DFT results

| Crystal | Symmetry | Case | Functional | Remark | Result |
|---|---|---|---|---|---|
| isolated neutral Cd–I diatomic system | - | lowest-lying electronic state obtained | scalar-relativistic r²SCAN | - | E_HOMO at R = 0.8 Å -2.51 eV; E_HOMO at R = 0.9 Å -2.09 eV; E_HOMO at R = 1 Å -2.33 eV; E_HOMO at R = 1.1 Å -2.74 eV; E_HOMO at R = 1.2 Å -3.14 eV; E_HOMO at R = 1.3 Å -3.49 eV |
| bare molybdenum(110) | - | reaction Mo(MeCp)(CO)2(NO) → O* + C8H7MoNO2* (Mo(MeCp)(CO)2(NO) = dicarbonyl(methylcyclopentadienyl)(nitrosyl)molybdenum) at a full inhibitor layer of acetic acid (bound by AcOH → C2H3O* + O* + ½ H2; 3.9 per nm²), less one molecule per cell,, 1.54 nm² supercell | r²SCAN+rVV10 | an unconfirmed saddle | q_B(reacting N, TS) from Bader charge analysis -0.93 e; q_B(reacting O, TS) from Bader charge analysis -0.71 e |
| ullmannite-type NiSbSe | - | r2SCAN lattice parameters and atomic positions | DFT (PBEsol) | - | average carrier speed at the Fermi level 4.01 ×10⁵ m/s |
| gaseous WF4(SMe) | - | name: tetrafluoro(methanethiolato)tungsten | ωB97M-V//ωB97X-D3(BJ) | not checked against measurements | adiabatic IP 8.57 eV |
| bare ruthenium(0001) | - | reaction RuO4 → RuO3* + O* at a full inhibitor layer of trichloro(propyl)silane (bound by Si(nPr)Cl3 → SiC3H7Cl* + 2 Cl*; 1.3 per nm²), less one molecule per cell,, supercell area 1.57 nm², p_gas = 10 Pa | transition-state theory on optB88-vdW//r²SCAN+rVV10 | not checked against measurements; from a constrained structure, not a true saddle; its electronic state is in doubt; with estimated vibrations | base-10 logarithm of the per-site net rate in s⁻¹ at 150 °C, assuming no competing reactions 4.3; base-10 logarithm of the per-site net rate in s⁻¹ at 250 °C, assuming no competing reactions 4.2; base-10 logarithm of the per-site net rate in s⁻¹ at 350 °C, assuming no competing reactions 4.1 |
| tetragonal tungsten disilicide | I4/mmm | freestanding 1.82-nm-thick (110)-oriented thin film, 8-monolayer film, J ∥ [11̄1̄], 300 K | PBEsol + non-self-consistent spin-orbit coupling on rescaled r²SCAN geometries | not checked against measurements | G_ball/W 7.32 G₀/nm; Sharvin conductance per unit area 0.312 ×10¹⁵ S/m²; ratio of ballistic conductance per cross-sectional area to that of the bulk 1.91; σ/σ_bulk in the constant relaxation time approximation with τ = τ_bulk 0.796 |
| near-interface O vacancy with incorporated N in the HfO₂/Si(001) stack | - | 0.3 Å into the amorphous HfO2 from interface 1, the upper (001) face of Si against HfO2 | DFT (r2SCAN) | one site in one model; the defect moves or rebonds away from this site; a nearby site is lower; not checked against measurements | passivation energy E_pass vs. molecular N₂ (E_F = E_v + E_g/2 of Si, exothermic if negative) -2.29 eV; ΔE_pass (from NH₃, 3/2 H₂ released, E_F at Si midgap, negative if exothermic) -1.30 eV |
| gaseous TaCl5(NCMe) | - | name: (acetonitrile)pentachlorotantalum | B2GP-PLYP-D3(BJ)//ωB97X-D3(BJ) | not checked against measurements | vertical ionization potential 10.00 eV; adiabatic IP 9.36 eV; EA_vert 1.66 eV; adiabatic electron affinity (EA_a) 1.99 eV; vertical electron detachment energy of the anion 2.26 eV |